| Compound | Space group | Case | Theory | Remark | Result |
|---|---|---|---|---|---|
| Rh | Fm-3m | freestanding 3.95-nm-thick (111)-oriented thin film, 18-layer slab | PBEsol on rescaled r2SCAN geometries | functionals differ widely on its moments | Fermi-level DOS per atom 1.30 states/(eV atom) |
| Ir | Fm-3m | randomly placed Ta atoms on Ir sites, 2.9 per 100 lattice sites | DFT-PBEsol | - | Fermi-level DOS per atom 0.88 states/(eV atom) |
| Al | Fm-3m | randomly placed Ga atoms on Al sites, 5.8 per 100 lattice sites | r2SCAN on PBEsol geometries | - | Fermi-level DOS per atom 0.38 states/(eV atom) |
| Al2La | Fd-3m | antisite disorder, long-range order parameter 0.76, where 1 is ordered and 0 random | LDA on PBEsol geometries | from only two cells; the lattice partly rebuilt itself on relaxing | Fermi-level DOS per atom 0.63 states/(eV atom); ΔE per atom with respect to the ideal crystal 0.147 eV atom⁻¹ |
| TaSi2 | P6222 | free-standing 0.83 nm diameter [2-1-10] nanowire, 18 atoms per repeat, as Ta6Si12 | DFT-r2SCAN | partly reconstructed from the ideal cut | Fermi-level DOS per atom 0.307 states/(eV atom) |
| Ta2N | P-3m1 | suspended 0.46 nm diameter [0001]-oriented nanowire, wire stoichiometry Ta4N2, 6 atoms in the 1D unit cell | RPBE on rescaled r2SCAN geometries | - | Fermi-level DOS per atom 0.666 states/(eV atom) |
| amorphous Ni36Al24O40 | - | melt-quenched, begun with parallel moments | LDA on PBEsol geometries | its elements have begun to separate, so it may depend on the cell's size; one sample has a void; a learned potential made the glass | g(EF) 0.65 states/(eV atom) |
| Ni3Al | Pm-3m | vacancies created by randomly removing Ni atoms, 16% Ni-site defects, equivalent to 12.0 in every 100 lattice sites, spins initialized ferromagnetically | r2SCAN on PBEsol geometries | any ferromagnetism of this host is weak, and may not be real; a cell changed shape, which a film might not allow; this functional tends to overestimate metals' moments | Fermi-level DOS per atom 0.67 states/(eV atom) |
| Al3Ti | I4/mmm | disorder due to antisite defects, D0₂₂, long-range order parameter S = 0.89 (S = 1 fully ordered, S = 0 random), ferromagnetic starting moments | LDA on PBEsol geometries | relaxed without spin | Fermi-level DOS per atom 0.50 states/(eV atom); ΔE per atom with respect to the ideal crystal 0.057 eV atom⁻¹ |
| Ru2Al3 | I4/mmm | freestanding 0.36-nm-thick (101)-oriented thin film, atomic layers: 6, termination: Al on both faces, as-cut spacing to next Al layer: 0.58 Å | DFT-r2SCAN | partly reconstructed from the ideal cut | Fermi-level DOS per atom 0.345 states/(eV atom) |
| NbSi2 | P6222 | free-standing 0.87 nm diameter [0001] nanowire, 27 atoms per repeat, as Nb9Si18 | PBEsol on rescaled r2SCAN geometries | partly reconstructed from the ideal cut; functionals differ widely on its moments | Fermi-level DOS per atom 0.547 states/(eV atom) |
| Al3V | I4/mmm | disorder due to antisite defects, D0₂₂, long-range order parameter S = 0.00 (S = 1 fully ordered, S = 0 random), ferromagnetic starting moments | r2SCAN on PBEsol geometries | a cell changed shape, which a film might not allow; this functional tends to overestimate metals' moments | Fermi-level DOS per atom 0.52 states/(eV atom); ΔE per atom with respect to the ideal crystal 0.214 eV atom⁻¹ |
| Mo | Im-3m | suspended 1.95 nm diameter [100]-oriented nanowire, 60 atoms per period | DFT-r2SCAN | - | Fermi-level DOS per atom 0.781 states/(eV atom) |
| Al3Zr | I4/mmm | suspended 0.96 nm diameter [110]-oriented nanowire, D0₂₃-type, 24 atoms per period along the axis, Al18Zr6 | PBEsol on rescaled r2SCAN geometries | functionals differ widely on its moments | Fermi-level DOS per atom 0.907 states/(eV atom) |
| CuAl2 | I4/mcm | free-standing 3.11 nm thick (110) film, 29 atomic layers, both faces Al-terminated and cut 1.35 Å above the next Al layer, with 4.9 H atoms/nm² adsorbed in an ordered layer on the top face | DFT-r2SCAN | - | density of states at the Fermi energy per conductor atom 0.305 states/(eV atom) |
| WSi2 | I4/mmm | suspended 2.04 nm diameter [100]-oriented nanowire, wire stoichiometry W26Si52, 78 atoms in the 1D unit cell | DFT-r2SCAN | magnetic here, unlike the bulk, perhaps spuriously; functionals differ widely on its moments; its moments gain little, and may vanish with more k-points | Fermi-level DOS per atom 0.374 states/(eV atom) |
| NiAl | Pm-3m | randomly placed V atoms on Al sites, 2.8 per 100 lattice sites, or 6% of the Al sites, begun with parallel moments | LDA on PBEsol geometries | - | Fermi-level DOS per atom 0.44 states/(eV atom) |
| NiSi2 | Fm-3m | randomly placed Cl atoms on Si sites, 12.1 per 100 lattice sites, or 18% of the Si sites | r2SCAN on PBEsol geometries | the lattice partly rebuilt itself on relaxing; a cell changed shape, which a film might not allow | Fermi-level DOS per atom 0.28 states/(eV atom) |
| RuSi | Pm-3m | free-standing 3.06 nm thick (100) film, 21 atomic layers, both faces Si-terminated | PBEsol + non-self-consistent spin-orbit coupling on rescaled r2SCAN geometries | - | Fermi-level DOS per atom 0.265 states/(eV atom) |
| TaP | I4_1md | freestanding 1.14-nm-thick (001)-oriented thin film, 8 atomic planes, different top and bottom terminations (top: Ta), ordered array of 9 N adatoms per nm² on the upper surface | PBEsol on rescaled r2SCAN geometries | - | density of states at the Fermi energy per conductor atom 0.380 states/(eV atom) |
| W2N | I4_1/amd | suspended 0.59 nm diameter [001]-oriented nanowire, wire stoichiometry W12N6, 18 atoms in the 1D unit cell | PBEsol + non-self-consistent spin-orbit coupling on rescaled r2SCAN geometries | functionals differ widely on its moments | Fermi-level DOS per atom 0.742 states/(eV atom) |
| HfN | Fm-3m | freestanding 0.65-nm-thick (111)-oriented thin film, 5 atomic layers, symmetric Hf termination | RPBE on rescaled r2SCAN geometries | - | Fermi-level DOS per atom 0.678 states/(eV atom) |
| W | Im-3m | palladium atoms randomly occupying tungsten lattice sites, N_defects/N_sites = 12.0/100 | LDA on PBEsol geometries | - | Fermi-level DOS per atom 0.64 states/(eV atom) |
| Ru | P63/mmc | randomly placed Co atoms on Ru sites, 3.1 per 100 lattice sites, begun with parallel moments | r2SCAN on PBEsol geometries | this functional tends to overestimate metals' moments | Fermi-level DOS per atom 0.84 states/(eV atom) |
| TiSi2 | Cmcm | randomly placed interstitial O atoms, 3.0 per 100 lattice sites, begun on the site that a later DFT search found | DFT-PBEsol | - | Fermi-level DOS per atom 0.30 states/(eV atom) |
| Re | P6_3/mmc | suspended 1 nm diameter [0001]-oriented nanowire, 24 atoms per period | PBEsol on rescaled r2SCAN geometries | - | Fermi-level DOS per atom 1.24 states/(eV atom) |
| Mo3Si | Pm-3n | fluorine atoms randomly occupying molybdenum lattice sites, concentration 8% on the molybdenum sublattice, 6.2 per 100 sites overall | DFT-PBEsol | many defects may have changed form on relaxing | Fermi-level DOS per atom 0.52 states/(eV atom) |
| CoSi2 | Fm-3m | tin atoms randomly occupying silicon lattice sites, concentration 4% on the silicon sublattice, 2.9 per 100 sites overall | LDA on PBEsol geometries | - | Fermi-level DOS per atom 0.33 states/(eV atom) |
| V3Si | Pm-3n | vacancies created by randomly removing Si atoms, 25% Si-site defects, equivalent to 6.2 in every 100 lattice sites, spins initialized ferromagnetically | LDA on PBEsol geometries | many defects may have changed form on relaxing | Fermi-level DOS per atom 1.2 states/(eV atom) |
| Ni2Si | Pnma | freestanding 0.92-nm-thick (010)-oriented thin film, 5-layer slab | DFT-r2SCAN | - | Fermi-level DOS per atom 0.555 states/(eV atom) |
| Pd2Al3 | P-3m1 | freestanding 1.48-nm-thick (11-20)-oriented thin film, 7-layer slab | PBEsol + non-self-consistent spin-orbit coupling on rescaled r2SCAN geometries | - | Fermi-level DOS per atom 0.360 states/(eV atom) |
| Os2Al3 | I4/mmm | freestanding 2.83-nm-thick (001)-oriented thin film, 20 atomic planes, both surfaces ending in Al 1.26 Å above the adjacent Os plane as cut | PBEsol + non-self-consistent spin-orbit coupling on rescaled r2SCAN geometries | - | Fermi-level DOS per atom 0.324 states/(eV atom) |